Relaxed structures from a DFT study of Fe at the coincidence interface of Mo(110) with β-Si3N4(0001)

They can include metastable forms and reference structures, such as a clean host or a free molecule. Learned potentials proposed many of the starting structures, and made any amorphous part.

A periodic cell (FeMo89N64Si48, net moment 2 μB), relaxed in r2SCAN with the first 43 atoms held:
202
Lattice="0 7.7175 0 -13.6428 0 0 -1.589 -1.1952 25.0863" pbc="T T T"
Mo -8.42 0.877 0.298
Mo -11.044 1.123 0.42
Mo -5.679 1.087 0.377
Mo -12.134 3.573 0.398
Mo -6.43 3.648 0.365
Mo -1.152 3.65 0.389
Mo -9.145 3.692 0.401
Mo -12.894 6.326 0.419
Mo -1.97 6.362 0.403
Mo -0.095 1.065 0.539
Mo -3.803 3.901 0.468
Mo -4.747 6.328 0.488
Mo -2.956 1.171 0.599
Mo -10.226 6.048 0.669
Mo -7.429 6.262 0.733
N -11.529 1.501 22.033
N -2.222 1.028 22.066
N -6.637 1.457 22.091
Si -14.833 2.458 22.116
N -9.056 4.964 22.099
N -4.761 5.199 22.065
N -13.46 5.405 22.12
Si -10.848 -0.092 22.189
Si -8.401 1.648 22.213
Si -4.013 3.615 22.18
N -2.261 3.849 22.215
Si -1.586 5.47 22.223
Si -7.99 6.339 22.232
N -9.079 0.025 22.329
N -4.514 -0.034 23.431
Si -12.052 2.371 23.426
N -13.751 2.521 23.428
Si -2.784 0.249 23.51
Si -5.623 1.343 23.496
Si -12.49 5.491 23.542
Si -5.175 6.053 23.508
N -11.491 -0.788 23.635
N -8.998 2.539 23.582
N -4.45 2.666 23.573
N -11.335 4.028 23.596
Si -9.538 4.213 23.588
N -6.906 6.341 23.62
N -2.11 6.243 23.74
Mo -10.15 2.359 2.581
Mo -7.406 2.404 2.607
Mo -0.165 4.977 2.606
Mo -11.978 7.518 2.647
Mo -6.497 -0.104 2.723
Mo -12.899 2.395 2.703
Mo -4.7 2.443 2.679
Mo -1.97 2.447 2.662
Mo -11.075 4.913 2.689
Mo -8.309 4.928 2.749
Mo -5.591 4.971 2.728
Mo -2.879 5.015 2.679
Mo -1.067 7.54 2.675
Mo -9.245 7.551 2.686
Mo -3.808 7.56 2.683
Mo -13.795 1.122 4.895
Mo -11.061 1.107 4.905
Mo -8.346 1.118 4.894
Mo -5.599 1.13 4.899
Mo -2.874 1.126 4.912
Mo -11.982 3.671 4.9
Mo -9.242 3.67 4.9
Mo -6.507 3.684 4.918
Mo -3.772 3.703 4.917
Mo -1.061 3.706 4.912
Mo -12.883 6.257 4.895
Mo -10.162 6.256 4.906
Mo -7.426 6.265 4.927
Mo -4.699 6.264 4.924
Mo -1.965 6.273 4.912
Mo -11.976 -0.166 7.128
Mo -9.232 -0.159 7.127
Mo -6.506 -0.155 7.145
Mo -1.066 -0.151 7.146
Mo -12.884 2.413 7.134
Mo -10.147 2.404 7.119
Mo -7.403 2.417 7.133
Mo -4.677 2.422 7.132
Mo -1.965 2.418 7.141
Mo -11.064 4.973 7.132
Mo -8.33 4.979 7.134
Mo -3.776 -0.154 7.152
Mo -13.793 4.981 7.151
Mo -5.586 4.996 7.154
Mo -2.872 4.998 7.159
Mo -11.061 1.142 9.334
Mo -8.303 1.142 9.342
Mo -9.225 3.691 9.347
Mo -6.483 3.7 9.333
Mo -12.871 6.268 9.341
Mo -5.595 1.096 9.377
Mo -2.913 1.125 9.396
Mo -13.817 1.175 9.366
Mo -11.942 3.675 9.389
Mo -3.757 3.72 9.393
Mo -1.07 3.717 9.392
Mo -10.148 6.241 9.364
Mo -7.401 6.266 9.364
Mo -4.711 6.262 9.422
Mo -1.982 6.286 9.419
Mo -9.164 -0.138 11.409
Fe -4.711 2.501 11.373
Mo -12.014 -0.13 11.471
Mo -7.344 2.444 11.521
Mo -13.591 4.976 11.505
Mo -1.052 -0.164 11.555
Mo -12.891 2.369 11.585
Mo -10.177 2.352 11.596
Mo -8.285 4.847 11.556
Mo -10.952 5.05 11.612
Mo -5.65 5.057 11.623
Mo -3.77 -0.055 11.702
Mo -6.436 -0.039 11.651
Mo -2.074 2.284 11.698
Mo -2.884 5.008 11.656
N -2.389 0.69 13.124
N -11.563 1.405 13.336
N -2.398 3.629 13.329
Si -4.151 3.462 13.44
N -6.811 1.329 13.458
N -9.179 4.977 13.509
N -4.695 5.134 13.49
Si -1.344 6.117 13.469
Si -10.908 -0.318 13.572
Si -8.546 1.594 13.577
Si -14.336 3.342 13.581
Si -8.044 6.321 13.574
N -9.181 -0.045 13.663
N -13.688 4.99 13.792
N -4.623 -0.015 14.711
Si -2.867 0.249 14.795
Si -5.722 1.371 14.834
Si -12.062 2.214 14.843
N -11.383 3.84 14.841
Si -5.268 6.063 14.844
N -4.625 2.733 14.94
Si -9.634 4.066 14.9
N -13.804 2.451 14.963
N -8.929 2.472 15.014
Si -12.457 5.203 15.011
N -7.029 6.246 14.977
N -2.053 6.434 14.992
N -11.469 6.646 15.024
N -2.345 1.076 16.276
N -11.605 1.392 16.329
N -6.642 1.413 16.345
Si -1.241 2.445 16.322
Si -4.057 3.647 16.327
N -2.289 3.869 16.265
N -4.791 5.254 16.328
Si -10.873 -0.205 16.421
N -9.113 -0.017 16.398
Si -8.399 1.6 16.416
N -9.132 4.893 16.372
N -13.448 5.289 16.445
Si -1.569 5.479 16.371
Si -8.054 6.284 16.404
N -4.577 0 17.73
Si -2.82 0.203 17.74
Si -5.624 1.421 17.768
Si -12.124 2.261 17.756
N -13.896 2.4 17.771
N -8.874 2.467 17.848
N -4.557 2.829 17.788
N -11.402 3.872 17.794
Si -9.635 4.059 17.816
Si -5.292 6.103 17.773
N -7.057 6.27 17.835
N -2.062 6.326 17.814
Si -12.446 5.293 17.859
N -11.38 6.7 17.87
N -2.295 1.025 19.197
N -11.611 1.436 19.207
N -6.603 1.458 19.226
Si -1.235 2.439 19.214
Si -4.039 3.662 19.24
N -2.279 3.861 19.232
N -4.803 5.254 19.218
Si -10.848 -0.155 19.29
N -9.088 0.02 19.318
Si -8.367 1.629 19.291
N -9.109 4.905 19.251
N -13.441 5.341 19.287
Si -1.572 5.475 19.275
Si -8.042 6.312 19.292
Si -2.803 0.188 20.647
Si -12.105 2.318 20.622
N -13.872 2.445 20.637
N -11.362 -0.965 20.747
N -4.564 -0.001 20.674
Si -5.609 1.425 20.662
N -8.864 2.481 20.728
N -4.524 2.811 20.687
N -11.386 3.93 20.714
Si -9.608 4.086 20.705
Si -12.431 5.351 20.708
Si -5.282 6.099 20.665
N -7.041 6.307 20.727
N -2.078 6.302 20.73

A periodic cell (FeMo89N64Si48, net moment 2.4 μB), relaxed in r2SCAN with the first 43 atoms held:
202
Lattice="0 7.7175 0 -13.6428 0 0 -1.589 -1.1952 25.0863" pbc="T T T"
Mo -8.42 0.877 0.298
Mo -11.044 1.123 0.42
Mo -5.679 1.087 0.377
Mo -12.134 3.573 0.398
Mo -6.43 3.648 0.365
Mo -1.152 3.65 0.389
Mo -9.145 3.692 0.401
Mo -12.894 6.326 0.419
Mo -1.97 6.362 0.403
Mo -0.095 1.065 0.539
Mo -3.803 3.901 0.468
Mo -4.747 6.328 0.488
Mo -2.956 1.171 0.599
Mo -10.226 6.048 0.669
Mo -7.429 6.262 0.733
N -11.529 1.501 22.033
N -2.222 1.028 22.066
N -6.637 1.457 22.091
Si -14.833 2.458 22.116
N -9.056 4.964 22.099
N -4.761 5.199 22.065
N -13.46 5.405 22.12
Si -10.848 -0.092 22.189
Si -8.401 1.648 22.213
Si -4.013 3.615 22.18
N -2.261 3.849 22.215
Si -1.586 5.47 22.223
Si -7.99 6.339 22.232
N -9.079 0.025 22.329
N -4.514 -0.034 23.431
Si -12.052 2.371 23.426
N -13.751 2.521 23.428
Si -2.784 0.249 23.51
Si -5.623 1.343 23.496
Si -12.49 5.491 23.542
Si -5.175 6.053 23.508
N -11.491 -0.788 23.635
N -8.998 2.539 23.582
N -4.45 2.666 23.573
N -11.335 4.028 23.596
Si -9.538 4.213 23.588
N -6.906 6.341 23.62
N -2.11 6.243 23.74
Mo -10.153 2.349 2.578
Mo -7.407 2.393 2.604
Mo -0.168 4.967 2.605
Mo -11.982 7.509 2.646
Mo -6.498 -0.114 2.723
Mo -12.902 2.385 2.699
Mo -4.701 2.433 2.677
Mo -1.972 2.438 2.662
Mo -11.078 4.904 2.685
Mo -8.31 4.917 2.746
Mo -5.592 4.96 2.727
Mo -2.882 5.004 2.679
Mo -9.247 7.54 2.687
Mo -3.807 7.548 2.683
Mo -1.07 7.531 2.674
Mo -13.801 1.102 4.894
Mo -11.067 1.089 4.9
Mo -8.35 1.099 4.89
Mo -5.601 1.11 4.896
Mo -2.875 1.106 4.916
Mo -11.988 3.65 4.897
Mo -9.246 3.652 4.889
Mo -6.509 3.664 4.915
Mo -3.774 3.68 4.917
Mo -1.064 3.685 4.91
Mo -12.887 6.238 4.892
Mo -10.166 6.236 4.899
Mo -7.427 6.245 4.923
Mo -4.701 6.244 4.922
Mo -1.967 6.249 4.914
Mo -11.982 -0.199 7.121
Mo -9.243 -0.191 7.117
Mo -6.511 -0.187 7.147
Mo -1.058 -0.182 7.142
Mo -12.89 2.382 7.133
Mo -10.161 2.373 7.111
Mo -7.416 2.389 7.122
Mo -4.681 2.392 7.133
Mo -13.799 4.948 7.147
Mo -11.072 4.938 7.121
Mo -8.349 4.952 7.123
Mo -5.587 4.963 7.149
Mo -3.773 -0.185 7.15
Mo -1.963 2.387 7.152
Mo -2.87 4.973 7.165
Mo -5.618 1.034 9.325
Mo -11.063 1.11 9.333
Mo -8.328 1.104 9.328
Mo -9.244 3.659 9.338
Mo -6.527 3.68 9.3
Mo -12.88 6.22 9.32
Mo -10.167 6.21 9.347
Mo -13.781 1.118 9.39
Mo -2.878 1.07 9.382
Mo -11.953 3.64 9.384
Mo -3.773 3.678 9.394
Mo -1.062 3.677 9.406
Mo -7.419 6.22 9.358
Mo -4.718 6.23 9.436
Mo -1.983 6.25 9.434
Fe -11.988 -0.314 11.365
Mo -9.227 -0.172 11.393
Mo -4.745 2.399 11.371
Mo -1.015 -0.183 11.537
Mo -7.408 2.398 11.5
Mo -13.556 4.959 11.514
Mo -6.502 -0.104 11.632
Mo -12.888 2.312 11.62
Mo -10.224 2.306 11.58
Mo -8.317 4.823 11.558
Mo -10.953 4.999 11.598
Mo -5.662 5.016 11.642
Mo -2.048 2.254 11.734
Mo -2.867 4.988 11.661
Mo -3.796 -0.084 11.773
N -2.341 0.655 13.137
N -11.535 1.565 13.399
N -2.367 3.629 13.359
Si -11.031 -0.149 13.461
N -6.824 1.314 13.456
Si -4.116 3.51 13.497
N -9.164 4.988 13.504
N -4.674 5.181 13.495
Si -1.38 6.099 13.457
N -9.251 -0.018 13.63
Si -8.561 1.601 13.584
Si -14.308 3.359 13.602
Si -8.081 6.365 13.57
N -13.681 5.016 13.783
N -4.61 0.018 14.695
Si -2.847 0.255 14.806
Si -5.721 1.4 14.829
Si -5.275 6.1 14.846
Si -12.034 2.311 14.893
N -11.374 3.934 14.877
Si -9.626 4.105 14.905
N -11.525 6.753 14.944
N -13.783 2.498 14.998
N -8.93 2.504 15.012
N -4.631 2.77 14.972
Si -12.459 5.285 14.998
N -7.039 6.284 14.968
N -2.054 6.436 14.997
N -2.332 1.091 16.281
N -11.585 1.448 16.349
N -6.642 1.434 16.343
Si -1.236 2.47 16.337
N -2.291 3.889 16.286
N -4.798 5.285 16.331
Si -10.882 -0.161 16.376
N -9.116 0.012 16.378
Si -8.4 1.626 16.412
Si -4.061 3.678 16.351
N -9.125 4.924 16.378
N -13.446 5.33 16.44
Si -1.565 5.497 16.379
Si -8.055 6.318 16.403
N -4.575 0.023 17.73
Si -2.817 0.221 17.745
Si -5.626 1.441 17.768
Si -12.119 2.29 17.775
N -13.893 2.422 17.785
N -8.87 2.49 17.848
N -4.561 2.85 17.801
N -11.4 3.901 17.808
Si -9.634 4.083 17.818
Si -5.294 6.128 17.778
N -7.058 6.298 17.836
N -2.065 6.342 17.82
N -11.379 6.731 17.836
Si -12.443 5.322 17.851
N -2.294 1.038 19.203
N -11.608 1.45 19.213
N -6.604 1.47 19.226
Si -1.236 2.453 19.223
Si -4.04 3.678 19.249
N -2.279 3.875 19.241
N -4.804 5.27 19.219
Si -10.848 -0.141 19.274
N -9.088 0.034 19.31
Si -8.368 1.644 19.287
N -9.107 4.921 19.256
N -13.438 5.36 19.282
Si -1.57 5.489 19.276
Si -8.043 6.328 19.292
Si -2.804 0.194 20.648
Si -12.104 2.325 20.628
N -13.87 2.453 20.643
N -11.36 -0.957 20.736
N -4.565 0.006 20.675
Si -5.61 1.431 20.661
N -8.864 2.488 20.729
N -4.526 2.817 20.689
N -11.386 3.936 20.718
Si -9.608 4.092 20.704
Si -12.43 5.359 20.704
Si -5.283 6.107 20.669
N -7.041 6.316 20.729
N -2.078 6.308 20.733

A periodic cell (FeMo89N64Si48, net moment 2.3 μB), relaxed in r2SCAN with the first 43 atoms held:
202
Lattice="0 7.7175 0 -13.6428 0 0 -1.589 -1.1952 25.0863" pbc="T T T"
Mo -8.42 0.877 0.298
Mo -11.044 1.123 0.42
Mo -5.679 1.087 0.377
Mo -12.134 3.573 0.398
Mo -6.43 3.648 0.365
Mo -1.152 3.65 0.389
Mo -9.145 3.692 0.401
Mo -12.894 6.326 0.419
Mo -1.97 6.362 0.403
Mo -0.095 1.065 0.539
Mo -3.803 3.901 0.468
Mo -4.747 6.328 0.488
Mo -2.956 1.171 0.599
Mo -10.226 6.048 0.669
Mo -7.429 6.262 0.733
N -11.529 1.501 22.033
N -2.222 1.028 22.066
N -6.637 1.457 22.091
Si -14.833 2.458 22.116
N -9.056 4.964 22.099
N -4.761 5.199 22.065
N -13.46 5.405 22.12
Si -10.848 -0.092 22.189
Si -8.401 1.648 22.213
Si -4.013 3.615 22.18
N -2.261 3.849 22.215
Si -1.586 5.47 22.223
Si -7.99 6.339 22.232
N -9.079 0.025 22.329
N -4.514 -0.034 23.431
Si -12.052 2.371 23.426
N -13.751 2.521 23.428
Si -2.784 0.249 23.51
Si -5.623 1.343 23.496
Si -12.49 5.491 23.542
Si -5.175 6.053 23.508
N -11.491 -0.788 23.635
N -8.998 2.539 23.582
N -4.45 2.666 23.573
N -11.335 4.028 23.596
Si -9.538 4.213 23.588
N -6.906 6.341 23.62
N -2.11 6.243 23.74
Mo -10.154 2.354 2.581
Mo -7.411 2.4 2.608
Mo -0.169 4.973 2.605
Mo -11.982 7.514 2.648
Mo -6.502 -0.108 2.723
Mo -12.902 2.39 2.702
Mo -4.704 2.437 2.676
Mo -1.973 2.443 2.66
Mo -11.079 4.908 2.688
Mo -8.314 4.924 2.749
Mo -5.596 4.966 2.728
Mo -2.884 5.009 2.68
Mo -9.25 7.546 2.688
Mo -1.069 7.535 2.675
Mo -3.81 7.554 2.685
Mo -13.802 1.112 4.895
Mo -11.068 1.098 4.905
Mo -8.356 1.106 4.894
Mo -5.609 1.119 4.898
Mo -2.88 1.116 4.912
Mo -11.99 3.662 4.899
Mo -9.252 3.663 4.901
Mo -6.515 3.675 4.915
Mo -3.78 3.691 4.913
Mo -1.064 3.696 4.911
Mo -12.887 6.248 4.897
Mo -10.17 6.247 4.91
Mo -7.435 6.255 4.927
Mo -4.708 6.254 4.921
Mo -1.969 6.26 4.913
Mo -11.984 -0.177 7.132
Mo -9.246 -0.175 7.134
Mo -3.781 -0.171 7.144
Mo -1.065 -0.169 7.138
Mo -12.884 2.398 7.142
Mo -10.16 2.391 7.122
Mo -7.424 2.403 7.124
Mo -4.693 2.404 7.128
Mo -1.976 2.408 7.14
Mo -11.076 4.961 7.133
Mo -8.35 4.967 7.131
Mo -6.521 -0.177 7.153
Mo -13.798 4.968 7.156
Mo -5.603 4.978 7.152
Mo -2.878 4.986 7.157
Mo -5.629 1.051 9.32
Mo -9.249 3.674 9.343
Mo -6.532 3.689 9.299
Mo -12.876 6.255 9.34
Mo -11.051 1.106 9.363
Mo -8.335 1.111 9.359
Mo -2.895 1.088 9.37
Mo -13.828 1.168 9.367
Mo -11.95 3.663 9.391
Mo -3.785 3.699 9.387
Mo -1.077 3.702 9.394
Mo -10.158 6.226 9.401
Mo -7.441 6.248 9.397
Mo -4.723 6.236 9.43
Mo -1.994 6.273 9.423
Fe -9.195 -0.152 11.444
Mo -4.754 2.421 11.365
Mo -12.047 -0.115 11.479
Mo -7.408 2.408 11.495
Mo -8.3 4.826 11.548
Mo -13.596 4.976 11.5
Mo -1.038 -0.167 11.555
Mo -6.474 -0.105 11.619
Mo -10.186 2.348 11.59
Mo -12.889 2.378 11.584
Mo -10.953 5.053 11.626
Mo -3.81 -0.061 11.747
Mo -2.074 2.281 11.716
Mo -5.668 5.023 11.652
Mo -2.865 5.003 11.661
N -2.36 0.677 13.13
N -11.551 1.389 13.316
N -6.806 1.325 13.44
N -2.368 3.644 13.358
Si -4.113 3.511 13.496
N -9.166 5.006 13.498
N -4.668 5.181 13.497
Si -1.356 6.1 13.466
Si -8.008 6.341 13.545
Si -10.881 -0.348 13.552
N -9.165 -0.038 13.599
Si -8.545 1.601 13.571
Si -14.312 3.352 13.589
N -13.672 5.001 13.788
N -4.605 0.013 14.708
Si -2.846 0.255 14.799
Si -5.712 1.395 14.823
Si -12.044 2.209 14.831
N -11.369 3.842 14.824
Si -9.621 4.08 14.886
Si -5.256 6.094 14.855
N -13.785 2.455 14.967
N -8.92 2.482 15.007
N -4.624 2.765 14.97
Si -12.443 5.208 15.007
N -7.016 6.257 14.974
N -2.042 6.437 14.996
N -11.447 6.645 15.018
N -2.331 1.083 16.278
N -11.593 1.395 16.324
N -6.633 1.424 16.338
Si -1.228 2.452 16.324
Si -4.048 3.666 16.35
N -2.278 3.877 16.277
N -4.777 5.276 16.336
Si -10.86 -0.201 16.415
N -9.101 -0.009 16.379
Si -8.388 1.608 16.409
N -9.121 4.899 16.365
N -13.435 5.296 16.442
Si -1.556 5.486 16.375
Si -8.043 6.291 16.396
N -4.57 0.013 17.732
Si -2.812 0.211 17.741
Si -5.618 1.432 17.766
Si -12.114 2.265 17.752
N -13.886 2.406 17.773
N -8.866 2.471 17.843
N -4.553 2.841 17.8
N -11.392 3.877 17.788
Si -9.626 4.064 17.809
Si -5.285 6.117 17.779
N -7.052 6.279 17.834
N -2.052 6.334 17.816
Si -12.436 5.298 17.857
N -11.369 6.705 17.865
N -2.289 1.031 19.199
N -11.605 1.44 19.205
N -6.6 1.463 19.224
Si -1.229 2.444 19.215
Si -4.034 3.67 19.249
N -2.274 3.866 19.235
N -9.103 4.908 19.248
N -4.798 5.263 19.221
Si -10.843 -0.151 19.288
N -9.084 0.023 19.312
Si -8.363 1.633 19.287
N -13.434 5.345 19.284
Si -1.565 5.481 19.275
Si -8.038 6.316 19.289
Si -2.801 0.191 20.647
Si -12.102 2.32 20.621
N -13.868 2.448 20.639
N -11.359 -0.963 20.745
N -4.562 0.003 20.675
Si -5.608 1.427 20.661
N -8.862 2.482 20.726
N -4.523 2.813 20.69
N -11.383 3.932 20.712
Si -9.605 4.088 20.702
Si -12.429 5.352 20.707
Si -5.281 6.104 20.668
N -7.04 6.31 20.727
N -2.075 6.305 20.73

A periodic cell (FeMo89N64Si48, net moment 2.6 μB), relaxed in r2SCAN with the first 43 atoms held:
202
Lattice="0 7.7175 0 -13.6428 0 0 -1.589 -1.1952 25.0863" pbc="T T T"
Mo -8.42 0.877 0.298
Mo -11.044 1.123 0.42
Mo -5.679 1.087 0.377
Mo -12.134 3.573 0.398
Mo -6.43 3.648 0.365
Mo -1.152 3.65 0.389
Mo -9.145 3.692 0.401
Mo -12.894 6.326 0.419
Mo -1.97 6.362 0.403
Mo -0.095 1.065 0.539
Mo -3.803 3.901 0.468
Mo -4.747 6.328 0.488
Mo -2.956 1.171 0.599
Mo -10.226 6.048 0.669
Mo -7.429 6.262 0.733
N -11.529 1.501 22.033
N -2.222 1.028 22.066
N -6.637 1.457 22.091
Si -14.833 2.458 22.116
N -9.056 4.964 22.099
N -4.761 5.199 22.065
N -13.46 5.405 22.12
Si -10.848 -0.092 22.189
Si -8.401 1.648 22.213
Si -4.013 3.615 22.18
N -2.261 3.849 22.215
Si -1.586 5.47 22.223
Si -7.99 6.339 22.232
N -9.079 0.025 22.329
N -4.514 -0.034 23.431
Si -12.052 2.371 23.426
N -13.751 2.521 23.428
Si -2.784 0.249 23.51
Si -5.623 1.343 23.496
Si -12.49 5.491 23.542
Si -5.175 6.053 23.508
N -11.491 -0.788 23.635
N -8.998 2.539 23.582
N -4.45 2.666 23.573
N -11.335 4.028 23.596
Si -9.538 4.213 23.588
N -6.906 6.341 23.62
N -2.11 6.243 23.74
Mo -10.153 2.353 2.578
Mo -7.409 2.397 2.602
Mo -0.168 4.972 2.604
Mo -11.981 7.512 2.644
Mo -6.499 -0.111 2.721
Mo -12.902 2.389 2.7
Mo -4.702 2.435 2.676
Mo -1.971 2.441 2.659
Mo -11.077 4.906 2.685
Mo -8.31 4.921 2.746
Mo -5.593 4.962 2.724
Mo -2.882 5.007 2.68
Mo -9.247 7.544 2.684
Mo -1.07 7.534 2.672
Mo -3.808 7.552 2.682
Mo -13.801 1.11 4.889
Mo -11.066 1.095 4.898
Mo -8.351 1.103 4.887
Mo -5.603 1.115 4.89
Mo -2.876 1.113 4.909
Mo -11.986 3.659 4.893
Mo -9.249 3.657 4.892
Mo -6.509 3.67 4.915
Mo -3.775 3.688 4.912
Mo -1.063 3.693 4.906
Mo -12.888 6.247 4.89
Mo -10.169 6.244 4.901
Mo -7.431 6.25 4.92
Mo -4.704 6.252 4.918
Mo -1.967 6.256 4.91
Mo -11.986 -0.184 7.123
Mo -9.24 -0.18 7.119
Mo -6.506 -0.182 7.148
Mo -3.775 -0.178 7.144
Mo -1.064 -0.171 7.136
Mo -12.893 2.395 7.124
Mo -10.158 2.387 7.111
Mo -7.416 2.4 7.118
Mo -4.681 2.393 7.125
Mo -1.971 2.397 7.14
Mo -13.798 4.959 7.145
Mo -11.074 4.956 7.123
Mo -8.346 4.964 7.119
Mo -5.59 4.972 7.141
Mo -2.875 4.98 7.147
Mo -11.072 1.126 9.32
Mo -8.323 1.113 9.325
Mo -5.618 1.052 9.316
Mo -9.24 3.677 9.338
Mo -6.526 3.687 9.291
Mo -12.879 6.252 9.337
Mo -13.83 1.146 9.38
Mo -2.883 1.083 9.403
Mo -11.955 3.654 9.382
Mo -3.786 3.685 9.38
Mo -1.064 3.688 9.374
Mo -10.156 6.22 9.355
Mo -7.406 6.234 9.364
Mo -4.707 6.235 9.448
Mo -1.98 6.263 9.412
Mo -9.181 -0.152 11.401
Mo -12.025 -0.148 11.45
Mo -4.737 2.441 11.381
Fe -2.791 4.964 11.446
Mo -7.39 2.421 11.489
Mo -13.588 4.981 11.5
Mo -1.093 -0.231 11.617
Mo -6.466 -0.06 11.639
Mo -12.899 2.334 11.576
Mo -10.194 2.348 11.588
Mo -8.298 4.854 11.559
Mo -10.979 5.025 11.603
Mo -3.806 -0.059 11.712
Mo -2.053 2.279 11.725
Mo -5.646 5.01 11.671
N -2.341 0.71 13.145
N -11.556 1.426 13.348
N -6.789 1.358 13.446
N -2.318 3.953 13.405
Si -4.073 3.63 13.473
N -9.148 4.993 13.518
N -4.784 5.231 13.512
Si -1.616 5.706 13.484
Si -10.91 -0.287 13.563
Si -8.533 1.613 13.576
Si -14.273 3.299 13.57
Si -8.035 6.349 13.582
N -9.178 -0.023 13.658
N -13.668 4.978 13.762
N -4.604 0.037 14.728
Si -2.83 0.235 14.782
Si -5.685 1.435 14.819
N -11.377 3.869 14.839
Si -12.041 2.235 14.856
N -4.579 2.806 14.929
Si -9.627 4.089 14.902
Si -5.29 6.131 14.887
N -13.788 2.453 14.984
N -8.923 2.493 15.011
Si -12.463 5.234 14.994
N -7.038 6.297 15.001
N -2.111 6.374 14.983
N -11.464 6.67 15.016
N -2.312 1.056 16.272
N -11.591 1.412 16.338
N -6.622 1.461 16.331
Si -1.233 2.442 16.334
Si -4.049 3.679 16.346
N -2.278 3.868 16.297
N -4.792 5.284 16.345
Si -10.866 -0.187 16.42
N -9.108 0.009 16.404
Si -8.385 1.625 16.412
N -9.129 4.913 16.378
N -13.448 5.313 16.436
Si -1.57 5.481 16.386
Si -8.059 6.31 16.418
N -4.574 0.018 17.739
Si -2.815 0.209 17.741
Si -5.618 1.441 17.765
Si -12.117 2.275 17.764
N -13.888 2.407 17.78
N -8.866 2.483 17.848
N -4.551 2.846 17.794
N -11.399 3.887 17.795
Si -9.633 4.074 17.819
Si -5.291 6.123 17.79
N -7.057 6.291 17.846
N -2.062 6.331 17.823
Si -12.444 5.308 17.852
N -11.377 6.713 17.866
N -2.292 1.031 19.198
N -11.605 1.445 19.21
N -6.601 1.468 19.223
Si -1.232 2.445 19.22
Si -4.035 3.672 19.248
N -2.275 3.867 19.242
N -4.801 5.263 19.226
Si -10.846 -0.147 19.29
N -9.087 0.03 19.32
Si -8.366 1.639 19.289
N -9.108 4.916 19.256
N -13.438 5.349 19.283
Si -1.568 5.481 19.28
Si -8.043 6.323 19.299
Si -2.802 0.192 20.647
Si -12.104 2.323 20.625
N -13.869 2.449 20.641
N -11.362 -0.961 20.745
N -4.564 0.004 20.676
Si -5.609 1.429 20.66
N -8.863 2.486 20.729
N -4.523 2.814 20.688
N -11.385 3.933 20.715
Si -9.608 4.09 20.705
Si -12.43 5.354 20.706
Si -5.281 6.105 20.671
N -7.04 6.313 20.732
N -2.077 6.306 20.733
